First-principles data

crystal  case  method  total beryllium spin population [electrons]  total fluorine spin population [electrons]  total gallium spin population [electrons]  total oxygen spin population [electrons]
beta-Ga2O3  F_O–Be_Ga, charge +1, spin 1/2, on the Ga site with 4 O at a mean 1.84 Å and the O site with 3 Ga at a mean 1.91 Å, about C1 symmetry  HSE06  -0.01  0.01  -0.02  1.02